DFT results

1. Ag1 Cs1 I6 Rb1 Sb1 (P4mm, No. 99): DFT (PBEsol) (remark: doubtful: the cell and its end members may not have kept one structure) mixing energy relative to Cs2AgSbI6 and Rb2AgSbI6 in the P4/mmm structure -0.522 meV/atom